{"compound": "Cd3Zn5S6Se2", "space_group": "P3m1, #156", "method": "r2SCAN", "remark": "without LO-TO splitting", "highest Γ-point phonon frequency [cm^-1]": 338}
{"compound": "Cs3RbLi2P2", "space_group": "Pm, #6", "method": "PBEsol", "remark": "without LO-TO splitting", "highest Γ-point phonon frequency [cm^-1]": 502}
{"compound": "SrInO6I", "space_group": "P312, #149", "system": "on the lattice of RaInO6I", "method": "PET-MAD-S 1.6 (machine-learned potential)", "remark": "without LO-TO splitting", "highest Γ-point phonon frequency [cm^-1]": 643}
{"compound": "RbCdTlCl6", "space_group": "P312", "method": "PBEsol", "remark": "without LO-TO splitting", "highest Γ-point phonon frequency [cm^-1]": 243}